Relaxed structures from a DFT study of these cases:
- O on C's site with added H near the interface of nitrided SiO2 on the polar faces of 4H-SiC
- O on C's site near the interface of nitrided SiO2 on the polar faces of 4H-SiC

They can include metastable forms and reference structures, such as a clean host or a free molecule. Learned potentials proposed many of the starting structures, and made any amorphous part.

A periodic cell (C82H4N13O63Si122, charge +2, net moment 1 μB), relaxed in HSE06:
284
Lattice="11.0972 0 0 -0.4268 11.089 0 -0.4669 -0.38 26.8402" pbc="T T T"
C 7.963 0.711 0.549
C 2.007 2.074 0.718
C 3.262 7.301 0.697
C 0.175 7.957 0.679
C 10.106 2.95 0.804
C 6.316 6.522 0.751
N 4.981 1.387 0.942
C 1.192 5.072 0.868
N 8.345 8.799 0.905
N 5.379 9.58 0.888
N 10.518 10.982 0.911
N 7.07 3.615 0.99
N 4.171 4.289 0.995
N 9.219 5.833 1.023
N 2.423 10.259 0.967
Si 1.55 0.342 1.344
Si 9.699 1.148 1.301
Si 5.007 7.861 1.27
Si 1.963 8.562 1.326
Si 10.016 9.3 1.284
Si 7.078 10.024 1.256
Si 6.66 1.91 1.351
Si 3.733 2.596 1.365
Si 0.741 3.345 1.416
Si 8.75 4.143 1.431
Si 5.82 4.786 1.44
Si 2.925 5.522 1.419
Si 8.02 7.086 1.405
Si 4.116 10.773 1.361
Si -0.191 6.257 1.454
C 1.548 0.404 3.249
C 9.65 1.145 3.211
C 4.975 7.777 3.195
C 10.092 9.251 3.211
C 7.099 10.039 3.195
C 6.682 1.864 3.251
C 3.688 2.598 3.275
C 0.721 3.354 3.29
C 8.804 4.097 3.304
C 5.832 4.836 3.312
C 2.863 5.569 3.294
C -0.152 6.296 3.313
C 7.954 7.067 3.286
C 1.963 8.511 3.257
C 4.116 10.751 3.26
Si 3.714 9.019 3.822
Si 0.672 9.777 3.824
Si 8.804 10.502 3.838
Si 6.253 0.152 3.883
Si 3.258 0.881 3.889
Si 0.256 1.634 3.853
Si 8.376 2.365 3.885
Si 5.404 3.098 3.899
Si 2.429 3.837 3.908
Si 10.516 4.571 3.913
Si 7.532 5.337 3.921
Si 4.563 6.069 3.901
Si 1.558 6.765 3.864
Si 9.661 7.547 3.896
Si 6.677 8.308 3.859
C 0.249 1.644 5.746
C 3.701 9.012 5.75
C 6.242 0.141 5.793
C 3.246 0.878 5.821
C 8.379 2.361 5.782
C 5.409 3.097 5.793
C 2.425 3.848 5.799
C 10.521 4.585 5.797
C 7.536 5.333 5.806
C 4.561 6.067 5.795
C 1.555 6.775 5.778
C 9.668 7.55 5.79
C 6.67 8.289 5.775
C 0.678 9.79 5.775
C 8.807 10.492 5.751
Si 1.954 8.518 6.03
Si 1.517 0.442 6.305
Si 9.647 1.125 6.378
Si 6.681 1.865 6.421
Si 3.71 2.616 6.405
Si 0.708 3.364 6.393
Si 8.807 4.092 6.403
Si 5.836 4.824 6.423
Si 2.873 5.566 6.421
Si -0.165 6.31 6.407
Si 7.957 7.055 6.418
Si 4.985 7.771 6.425
Si 10.071 9.265 6.4
Si 7.103 10.002 6.41
Si 4.117 10.736 6.428
H 2.647 8.663 7.582
O 1.302 0.629 8.092
C 9.666 1.117 8.262
C 6.692 1.86 8.309
C 3.708 2.565 8.282
C 0.718 3.352 8.277
C 8.817 4.096 8.275
C 5.839 4.81 8.312
C 2.88 5.545 8.301
C -0.129 6.32 8.28
C 7.99 7.051 8.31
C 4.992 7.765 8.323
C 10.158 9.288 8.289
C 7.14 9.989 8.303
C 4.168 10.702 8.328
C 2.071 8.485 8.507
Si 10.91 -0.084 8.929
Si 7.969 0.628 8.942
Si 2.01 2.14 8.879
Si 10.074 2.851 8.866
Si 7.127 3.588 8.944
Si 1.162 5.104 8.898
Si 9.268 5.806 8.938
Si 8.422 8.776 8.948
Si 4.999 1.349 8.957
Si 4.141 4.304 8.961
Si 6.283 6.535 8.956
Si 0.291 8.017 8.958
Si 5.45 9.472 8.974
Si 3.346 7.202 9.056
Si 2.607 10.141 9.184
C 2.043 2.024 10.712
C 10.09 2.83 10.707
C -0.069 -0.097 10.804
C 8.003 0.623 10.831
C 5.006 1.341 10.844
C 7.148 3.587 10.83
C 1.179 5.094 10.752
C 9.288 5.795 10.831
C 6.291 6.531 10.845
C 8.441 8.773 10.831
C 4.154 4.302 10.86
C 3.312 7.229 10.924
C 0.314 8.01 10.856
C 5.439 9.465 10.868
C 2.477 10.197 11.007
Si 0.733 3.321 11.144
Si 9.723 1.143 11.437
Si 8.874 4.059 11.444
Si 8.008 7.038 11.444
Si 1.611 0.377 11.542
Si 6.716 1.864 11.454
Si 3.718 2.573 11.468
Si 5.877 4.806 11.492
Si 2.856 5.503 11.531
Si -0.105 6.262 11.502
Si 5.018 7.732 11.538
Si 10.145 9.269 11.477
Si 7.146 9.989 11.475
Si 4.197 10.71 11.538
Si 2.014 8.451 11.554
C 0.759 3.305 12.863
C 9.748 1.158 13.323
C 6.702 1.872 13.315
C 8.921 4.039 13.35
C 8.018 7.049 13.299
C 3.699 2.59 13.368
C 5.921 4.818 13.394
C 2.838 5.476 13.449
C -0.109 6.238 13.441
C 4.994 7.707 13.442
C 1.986 8.454 13.411
C 10.137 9.306 13.377
C 7.134 9.998 13.352
C 4.173 10.697 13.402
C 1.607 0.404 13.506
Si 0.373 1.826 13.9
Si 8.426 2.348 13.926
Si 2.226 3.713 13.896
Si -0.355 4.366 13.894
Si 7.683 5.321 13.927
Si 6.287 0.154 13.981
Si 3.358 0.875 14.031
Si 5.439 3.115 14.002
Si 9.697 7.572 13.963
Si 6.728 8.252 13.991
Si 3.707 8.963 13.967
Si 8.825 10.546 13.953
Si 4.571 5.943 14.075
Si 1.581 6.707 14.118
Si 0.736 9.723 14.093
C 0.742 3.282 15.179
O 7.978 5.447 15.53
H 6.75 8.251 15.468
O 3.663 0.967 15.644
O 8.424 2.187 15.558
O 3.497 8.921 15.579
O 8.579 10.745 15.578
N 6.333 0.418 15.708
O 4.565 5.664 15.702
N 9.519 7.774 15.665
N 5.388 3.1 15.753
N 0.747 9.412 15.823
N 1.642 6.777 15.88
Si 7.956 0.761 16.21
Si 5.08 1.466 16.313
H 0.719 3.256 16.266
Si 2.137 8.42 16.315
Si 9.003 6.315 16.436
O 10.373 5.437 16.687
Si -0.613 8.77 16.71
Si 5.028 4.489 16.751
Si 0.615 6.245 17.199
O 6.141 5.173 17.711
O 8.232 6.769 17.744
O 0.031 7.673 17.724
O 7.947 0.882 17.782
O 3.93 3.924 17.835
O 2.583 8.415 17.836
O 9.783 9.693 17.829
O 4.924 1.525 17.921
Si 6.887 6.351 18.529
O 1.156 5.648 18.621
O 5.971 7.675 18.688
O 0.287 0.651 18.83
Si 4 2.586 18.765
O 2.524 1.976 18.957
Si 10.02 10.472 19.225
Si 7.632 0.38 19.28
O 6.036 10.34 19.3
Si 2.472 8.851 19.374
O 2.074 10.415 19.384
Si 1.726 0.736 19.574
Si 5.544 8.841 19.731
O 9.005 -0.263 19.786
O 7.451 5.813 19.931
Si 0.685 6.373 20.039
O 3.957 8.774 19.986
O 7.418 1.72 20.148
O 10.148 6.21 20.132
O 1.434 7.831 20.097
O 4.615 2.808 20.23
O -0.373 9.817 20.567
Si 8.809 5.512 20.756
O 8.925 3.886 20.861
O 6.231 8.467 21.136
O 1.42 0.869 21.172
Si 7.918 2.706 21.342
O 1.195 5.658 21.404
Si 5.124 2.622 21.747
Si 0.207 10.686 21.83
O 6.546 3.38 21.901
O 5.418 1.08 22.167
O 8.563 6.118 22.226
O 7.598 10.434 22.17
O 8.645 1.845 22.51
Si 6.606 9.215 22.496
O 10.525 0.06 22.776
O 3.992 3.136 22.765
O 1.252 9.922 22.809
Si 8.972 0.339 23.001
Si 1.292 5.782 23.002
O 5.313 9.814 23.252
O 7.334 8.166 23.439
Si 5.27 0.235 23.534
Si 7.718 6.614 23.483
O 2.343 6.919 23.463
O 1.827 4.375 23.554
O 6.379 5.724 23.679
O -0.094 6.128 23.751
O 3.717 0.215 23.896
Si 3.183 3.673 24.038
Si 2.022 10.364 24.164
O 8.624 0.031 24.576
O 4.568 7.329 24.747
O 6.127 0.864 24.784
O 4.183 4.695 24.798
Si 5.28 5.873 24.836
O 8.622 6.543 24.805
Si 2.971 7.534 24.802
O 2.534 9.061 24.951
O 1.5 0.145 25.142
O 2.642 2.551 25.079
Si 10.108 6.061 25.088
O -0.066 2.181 25.224
O 8.25 2.38 25.366
Si 7.588 0.875 25.496
O 9.963 4.487 25.491
Si 1.415 1.671 25.668
Si 9.716 2.926 25.817
O 2.495 6.727 26.145
O -0.321 7.151 26.137
O 6.107 5.861 26.225
H 0.766 4.699 26.619

A periodic cell (C82H4N13O63Si122, charge +1), relaxed in r2SCAN:
284
Lattice="11.0972 0 0 -0.4268 11.089 0 -0.4669 -0.38 26.8402" pbc="T T T"
C 7.985 0.703 0.548
C 2.024 2.059 0.718
C 3.284 7.288 0.697
C 0.206 7.948 0.687
C 10.127 2.941 0.798
C 6.34 6.514 0.756
N 5.003 1.376 0.93
C 1.213 5.057 0.869
N 8.375 8.787 0.891
N 5.404 9.568 0.874
N 10.543 10.972 0.906
N 7.092 3.607 0.974
N 4.192 4.282 0.978
N 9.248 5.824 1.01
N 2.448 10.25 0.953
Si 9.727 1.138 1.307
Si 6.68 1.902 1.348
Si 5.026 7.853 1.276
Si 1.992 8.55 1.333
Si 10.046 9.289 1.292
Si 7.104 10.01 1.251
Si 1.575 0.326 1.359
Si 3.755 2.587 1.359
Si 0.76 3.331 1.425
Si 8.774 4.136 1.427
Si 5.84 4.777 1.434
Si 2.943 5.514 1.423
Si 8.048 7.077 1.401
Si 4.138 10.758 1.362
Si -0.161 6.25 1.462
C 9.683 1.136 3.22
C 6.708 1.858 3.244
C 4.993 7.772 3.2
C 1.991 8.496 3.24
C 10.126 9.241 3.215
C 7.13 10.029 3.186
C 1.577 0.378 3.262
C 3.71 2.59 3.264
C 0.741 3.333 3.299
C 8.828 4.09 3.299
C 5.854 4.827 3.304
C 2.881 5.561 3.295
C -0.122 6.288 3.318
C 7.98 7.058 3.281
C 4.142 10.733 3.26
Si 8.837 10.489 3.841
Si 6.282 0.141 3.873
Si 3.288 0.87 3.888
Si 0.297 1.606 3.887
Si 8.403 2.357 3.885
Si 5.424 3.089 3.896
Si 2.45 3.828 3.908
Si 10.542 4.563 3.918
Si 7.554 5.33 3.918
Si 4.582 6.062 3.902
Si 1.589 6.78 3.903
Si 9.689 7.54 3.903
Si 6.699 8.298 3.856
Si 3.712 9.003 3.865
Si 0.721 9.737 3.87
C 6.289 0.137 5.777
C 3.301 0.873 5.806
C 0.306 1.6 5.801
C 8.407 2.358 5.783
C 5.426 3.091 5.792
C 2.443 3.829 5.796
C 10.541 4.573 5.801
C 7.553 5.328 5.804
C 4.579 6.059 5.794
C 1.588 6.777 5.794
C 9.69 7.544 5.796
C 6.698 8.283 5.771
C 3.715 8.999 5.783
C 0.728 9.726 5.793
C 8.841 10.484 5.754
Si 1.601 0.353 6.36
Si 9.674 1.116 6.39
Si 6.703 1.861 6.413
Si 3.722 2.602 6.404
Si 0.729 3.35 6.404
Si 8.826 4.091 6.404
Si 5.85 4.821 6.418
Si 2.878 5.553 6.411
Si -0.13 6.308 6.408
Si 7.981 7.052 6.415
Si 5.003 7.775 6.418
Si 2.021 8.482 6.422
Si 10.116 9.264 6.405
Si 7.138 9.996 6.401
Si 4.173 10.717 6.411
H 2.05 10.594 7.623
O 1.182 0.755 8.327
C 9.625 1.139 8.275
C 6.681 1.868 8.306
C 3.684 2.546 8.286
C 0.701 3.4 8.29
C 8.81 4.106 8.279
C 5.839 4.806 8.311
C 2.886 5.519 8.294
C -0.139 6.334 8.287
C 7.997 7.056 8.312
C 5.015 7.756 8.314
C 2.047 8.387 8.327
C 10.178 9.316 8.306
C 7.169 9.989 8.299
C 4.263 10.691 8.315
Si 7.949 0.638 8.939
Si 4.993 1.346 8.948
Si 1.965 2.194 8.916
Si 10.062 2.869 8.873
Si 7.122 3.593 8.94
Si 1.154 5.131 8.896
Si 9.269 5.815 8.938
Si 6.286 6.534 8.95
Si 8.444 8.782 8.946
Si 2.644 10.03 8.906
Si 10.863 -0.039 8.966
Si 4.138 4.297 8.954
Si 3.328 7.205 8.97
Si 0.314 8.027 8.963
Si 5.495 9.459 8.958
C 2.028 2.074 10.739
C 10.076 2.846 10.722
C -0.117 -0.081 10.83
C 7.98 0.636 10.836
C 4.987 1.366 10.834
C 7.135 3.597 10.835
C 1.163 5.117 10.757
C 9.273 5.805 10.84
C 6.281 6.539 10.844
C 8.423 8.783 10.836
C 2.422 10.232 10.794
C 4.144 4.32 10.859
C 3.292 7.258 10.871
C 0.28 8.023 10.863
C 5.427 9.474 10.852
Si 0.714 3.353 11.167
Si 7.993 7.049 11.448
Si 1.589 0.396 11.478
Si 9.695 1.16 11.453
Si 6.695 1.877 11.453
Si 3.703 2.599 11.47
Si 8.858 4.073 11.453
Si 5.865 4.82 11.49
Si 2.846 5.535 11.507
Si -0.123 6.281 11.503
Si 4.996 7.743 11.509
Si 1.988 8.486 11.479
Si 10.12 9.283 11.485
Si 7.125 9.999 11.47
Si 4.151 10.725 11.452
C 0.734 3.334 12.886
C 9.723 1.175 13.343
C 6.68 1.886 13.317
C 7.999 7.062 13.309
C 4.133 10.71 13.339
C 3.684 2.61 13.371
C 8.899 4.054 13.369
C 5.903 4.832 13.401
C 2.826 5.502 13.439
C 4.972 7.722 13.425
C 1.972 8.492 13.36
C 10.113 9.32 13.386
C 7.111 10.01 13.351
C 1.595 0.414 13.466
C -0.127 6.257 13.452
Si 0.359 1.838 13.9
Si 8.401 2.362 13.941
Si 2.213 3.736 13.904
Si -0.375 4.386 13.92
Si 7.661 5.336 13.939
Si 3.686 8.984 13.931
Si 6.253 0.161 13.953
Si 3.334 0.886 14.002
Si 5.42 3.129 14.002
Si 9.676 7.589 13.969
Si 6.7 8.266 13.988
Si 8.802 10.557 13.959
Si 4.553 5.964 14.072
Si 1.57 6.738 14.092
Si 0.721 9.746 14.069
C 0.738 3.291 15.206
O 7.954 5.463 15.55
H 6.709 8.263 15.468
O 3.633 0.963 15.625
O 8.381 2.192 15.577
O 3.486 8.956 15.551
O 8.551 10.743 15.59
N 6.293 0.408 15.694
O 4.552 5.682 15.708
N 9.501 7.792 15.675
N 5.366 3.103 15.758
N 0.738 9.44 15.814
N 1.639 6.81 15.865
Si 7.915 0.754 16.209
Si 5.047 1.463 16.303
H 0.724 3.257 16.295
Si 2.137 8.453 16.304
Si 8.989 6.334 16.444
Si 5.014 4.498 16.749
O 10.366 5.459 16.693
Si -0.621 8.793 16.705
Si 0.617 6.269 17.185
O 6.134 5.175 17.716
O 0.036 7.7 17.722
O 7.904 0.867 17.785
O 3.918 3.935 17.844
O 8.228 6.783 17.765
O 2.597 8.44 17.828
O 9.765 9.709 17.83
O 4.892 1.515 17.916
Si 6.878 6.353 18.537
O 1.163 5.666 18.607
O 5.955 7.675 18.699
O 0.278 0.663 18.841
Si 3.993 2.593 18.768
O 2.509 2 18.98
Si 10.01 10.479 19.23
Si 7.616 0.383 19.294
O 6.021 10.341 19.336
Si 2.468 8.864 19.37
O 2.074 10.431 19.38
Si 1.719 0.749 19.585
O 8.999 -0.248 19.798
Si 5.533 8.835 19.754
O 7.439 5.808 19.942
Si 0.685 6.379 20.031
O 3.944 8.776 20.007
O 7.411 1.735 20.15
O 10.145 6.214 20.118
O 1.428 7.842 20.093
O 4.632 2.807 20.226
O -0.377 9.809 20.564
Si 8.809 5.519 20.758
O 8.931 3.892 20.873
O 1.416 0.864 21.186
O 6.226 8.442 21.153
Si 7.922 2.71 21.352
O 1.2 5.654 21.392
Si 5.131 2.615 21.749
Si 0.209 10.669 21.837
O 6.551 3.384 21.917
O 5.437 1.07 22.159
O 8.576 6.141 22.223
O 7.587 10.427 22.165
O 8.656 1.835 22.507
Si 6.602 9.204 22.512
O 10.523 0.033 22.783
O 3.986 3.118 22.759
O 1.262 9.898 22.802
Si 8.969 0.324 23.004
Si 1.299 5.781 22.996
O 5.304 9.805 23.26
O 2.356 6.918 23.446
Si 5.275 0.235 23.535
Si 7.729 6.612 23.494
O 7.337 8.165 23.463
O 1.831 4.371 23.552
O 6.395 5.707 23.667
O -0.093 6.13 23.732
O 3.714 0.225 23.875
Si 3.185 3.661 24.04
Si 2.034 10.353 24.159
O 8.621 0.011 24.575
O 4.591 7.318 24.719
O 6.133 0.867 24.782
O 4.198 4.68 24.788
Si 5.297 5.859 24.831
O 8.635 6.53 24.812
Si 2.992 7.523 24.793
O 2.57 9.056 24.941
O 1.504 0.126 25.132
O 2.648 2.534 25.075
Si 10.127 6.051 25.088
O -0.057 2.155 25.21
O 8.264 2.371 25.352
Si 7.596 0.867 25.506
O 9.987 4.47 25.466
Si 1.422 1.65 25.675
Si 9.732 2.912 25.815
O 2.517 6.701 26.124
O -0.289 7.144 26.121
O 6.136 5.853 26.211
H 0.789 4.68 26.618

A periodic cell (C82H4N13O63Si122, charge +1), relaxed in r2SCAN:
284
Lattice="11.0972 0 0 -0.4268 11.089 0 -0.4669 -0.38 26.8402" pbc="T T T"
C 7.979 0.718 0.534
C 2.022 2.078 0.703
C 6.34 6.533 0.749
C 3.282 7.309 0.692
C 0.204 7.969 0.682
C 10.123 2.957 0.783
C 1.213 5.082 0.85
N 5.001 1.395 0.916
N 8.374 8.806 0.891
N 5.404 9.584 0.86
N 2.446 10.269 0.939
N 10.539 10.989 0.892
N 7.089 3.624 0.967
N 4.19 4.306 0.965
N 9.246 5.842 1.004
Si 7.1 10.027 1.244
Si 1.572 0.344 1.343
Si 9.719 1.154 1.287
Si 6.677 1.918 1.339
Si 3.754 2.61 1.341
Si 5.025 7.871 1.268
Si 1.988 8.572 1.327
Si 10.045 9.309 1.29
Si 4.138 10.775 1.345
Si 0.759 3.356 1.399
Si 8.772 4.152 1.417
Si 5.839 4.796 1.425
Si 2.941 5.536 1.415
Si 8.047 7.095 1.397
Si -0.162 6.27 1.454
C 1.573 0.404 3.243
C 9.671 1.15 3.193
C 6.705 1.871 3.237
C 3.713 2.615 3.243
C 4.99 7.791 3.193
C 1.985 8.522 3.236
C 10.126 9.262 3.217
C 7.123 10.046 3.184
C 4.14 10.748 3.238
C 0.741 3.363 3.268
C 8.826 4.103 3.29
C 5.853 4.847 3.295
C 2.878 5.585 3.287
C -0.123 6.31 3.309
C 7.979 7.076 3.276
Si 0.28 1.64 3.836
Si 8.831 10.506 3.835
Si 6.27 0.155 3.872
Si 3.294 0.894 3.856
Si 8.401 2.368 3.878
Si 5.428 3.109 3.883
Si 2.449 3.849 3.891
Si 10.539 4.585 3.903
Si 7.555 5.345 3.911
Si 4.581 6.08 3.895
Si 1.586 6.806 3.9
Si 9.688 7.558 3.898
Si 6.696 8.313 3.852
Si 3.708 9.022 3.854
Si 0.721 9.768 3.874
C 0.271 1.657 5.718
C 6.259 0.146 5.787
C 3.302 0.904 5.755
C 8.408 2.358 5.782
C 5.44 3.11 5.776
C 2.444 3.852 5.781
C 10.538 4.596 5.786
C 7.559 5.338 5.797
C 4.579 6.075 5.788
C 1.582 6.812 5.796
C 9.691 7.56 5.789
C 6.693 8.293 5.768
C 3.708 9.014 5.771
C 0.735 9.795 5.82
C 8.828 10.495 5.75
Si 1.58 0.482 6.264
Si 9.69 1.119 6.377
Si 6.703 1.866 6.409
Si 3.741 2.629 6.381
Si 0.723 3.374 6.375
Si 8.829 4.093 6.397
Si 5.856 4.838 6.411
Si 2.875 5.577 6.404
Si -0.133 6.322 6.402
Si 7.979 7.061 6.41
Si 4.995 7.792 6.412
Si 2.015 8.527 6.423
Si 10.108 9.28 6.404
Si 7.118 10.008 6.399
Si 4.117 10.735 6.404
O 1.568 0.806 7.944
C 9.738 1.087 8.273
C 6.704 1.85 8.305
C 3.751 2.614 8.267
C 0.723 3.381 8.267
C 8.826 4.079 8.274
C 5.855 4.82 8.305
C 2.884 5.542 8.287
C -0.142 6.308 8.283
C 7.981 7.038 8.308
C 4.996 7.772 8.312
C 2.023 8.436 8.32
C 10.106 9.241 8.299
C 7.112 9.996 8.301
C 4.062 10.725 8.323
Si 2.046 2.193 8.818
Si 7.992 0.622 8.94
Si 4.986 1.356 8.949
Si 10.098 2.839 8.867
Si 7.13 3.585 8.935
Si 4.159 4.327 8.943
Si 1.16 5.113 8.888
Si 9.265 5.796 8.933
Si 6.278 6.54 8.946
Si 8.391 8.757 8.945
Si 3.309 7.23 8.962
Si 0.289 7.997 8.959
Si 5.407 9.486 8.958
Si 10.497 10.902 9.012
Si 2.479 10.04 9.106
H 0.953 10.361 9.182
C 2.036 2.017 10.674
C 10.085 2.825 10.715
C 1.169 5.09 10.749
C 7.993 0.622 10.836
C 4.997 1.345 10.84
C 7.141 3.585 10.83
C 9.275 5.791 10.835
C 6.279 6.53 10.842
C 8.418 8.765 10.839
C -0.121 -0.105 10.879
C 4.149 4.306 10.851
C 3.289 7.243 10.871
C 0.289 8.008 10.868
C 5.424 9.469 10.857
C 2.471 10.182 10.958
Si 0.731 3.312 11.139
Si 8.866 4.055 11.443
Si 7.992 7.032 11.448
Si 1.6 0.367 11.523
Si 9.701 1.146 11.464
Si 6.705 1.863 11.452
Si 3.707 2.574 11.45
Si 5.868 4.806 11.485
Si 2.85 5.515 11.501
Si -0.117 6.259 11.499
Si 4.994 7.733 11.509
Si 1.996 8.449 11.537
Si 10.118 9.255 11.503
Si 7.13 9.986 11.472
Si 4.176 10.71 11.514
C 0.754 3.298 12.865
C 6.692 1.87 13.32
C 8.005 7.043 13.31
C 9.731 1.161 13.352
C 3.691 2.587 13.361
C 8.91 4.036 13.359
C 5.91 4.816 13.395
C 2.832 5.482 13.435
C -0.118 6.234 13.449
C 4.978 7.708 13.426
C 1.977 8.456 13.405
C 10.12 9.296 13.403
C 7.12 9.996 13.357
C 4.158 10.697 13.389
C 1.603 0.398 13.5
Si 0.367 1.821 13.908
Si 8.412 2.35 13.944
Si 2.223 3.715 13.892
Si -0.362 4.362 13.896
Si 7.67 5.316 13.936
Si 6.271 0.149 13.978
Si 3.346 0.873 14.026
Si 5.427 3.114 13.996
Si 9.683 7.563 13.976
Si 6.709 8.248 13.989
Si 3.697 8.964 13.959
Si 8.812 10.542 13.967
Si 4.56 5.947 14.065
Si 1.575 6.706 14.111
Si 0.727 9.721 14.094
C 0.744 3.284 15.19
O 7.96 5.436 15.547
H 6.719 8.242 15.469
O 3.646 0.965 15.647
O 8.398 2.19 15.581
O 3.497 8.925 15.578
O 8.563 10.736 15.598
N 6.314 0.408 15.714
O 4.559 5.677 15.702
N 9.51 7.762 15.682
N 5.375 3.099 15.753
N 0.744 9.413 15.836
N 1.64 6.775 15.882
Si 7.936 0.755 16.221
Si 5.065 1.463 16.314
H 0.724 3.264 16.279
Si 2.141 8.419 16.32
Si 8.993 6.304 16.448
Si 5.015 4.493 16.744
O 10.366 5.428 16.708
Si -0.62 8.764 16.719
Si 0.616 6.239 17.201
O 6.128 5.167 17.72
O 0.034 7.671 17.737
O 7.932 0.875 17.796
O 3.91 3.929 17.829
O 8.228 6.761 17.764
O 2.599 8.404 17.843
O 9.758 9.68 17.838
O 4.915 1.524 17.927
Si 6.875 6.346 18.537
O 1.164 5.644 18.625
O 5.959 7.676 18.691
O 0.285 0.64 18.826
Si 3.994 2.595 18.765
O 2.517 1.984 18.97
Si 10.012 10.464 19.228
Si 7.626 0.384 19.299
O 6.03 10.342 19.329
Si 2.474 8.849 19.379
O 2.08 10.416 19.376
Si 1.724 0.734 19.574
Si 5.542 8.836 19.747
O 9.007 -0.249 19.806
O 7.434 5.81 19.946
Si 0.684 6.372 20.04
O 3.954 8.773 20.01
O 10.143 6.218 20.122
O 1.434 7.831 20.107
O 7.414 1.735 20.155
O 4.625 2.83 20.223
O -0.373 9.798 20.562
Si 8.806 5.526 20.761
O 8.929 3.899 20.877
O 6.241 8.446 21.144
O 1.415 0.858 21.173
Si 7.921 2.716 21.354
O 1.193 5.646 21.401
Si 5.125 2.631 21.744
Si 0.207 10.666 21.83
O 6.548 3.391 21.916
O 5.423 1.083 22.145
O 8.573 6.154 22.224
O 7.578 10.443 22.164
O 8.658 1.845 22.509
Si 6.597 9.214 22.504
O 10.521 0.035 22.773
O 3.982 3.139 22.753
O 1.26 9.9 22.799
Si 8.969 0.332 23.001
Si 1.294 5.792 23.002
O 5.29 9.812 23.238
O 2.352 6.932 23.442
Si 5.267 0.243 23.52
Si 7.724 6.627 23.492
O 7.33 8.18 23.462
O 1.826 4.387 23.57
O 6.392 5.721 23.662
O -0.098 6.15 23.732
O 3.708 0.237 23.867
Si 3.185 3.676 24.041
Si 2.03 10.364 24.154
O 8.624 0.02 24.573
O 4.588 7.331 24.713
O 6.132 0.872 24.763
O 4.199 4.692 24.789
Si 5.296 5.874 24.827
O 8.628 6.55 24.812
Si 2.99 7.538 24.788
O 2.569 9.072 24.938
O 1.496 0.14 25.121
O 2.652 2.541 25.069
Si 10.12 6.07 25.086
O -0.06 2.174 25.195
O 8.258 2.382 25.339
Si 7.592 0.878 25.494
O 9.977 4.487 25.456
Si 1.418 1.665 25.662
Si 9.726 2.927 25.799
O 2.513 6.719 26.12
O -0.295 7.165 26.116
O 6.138 5.872 26.205
H 0.793 4.718 26.6
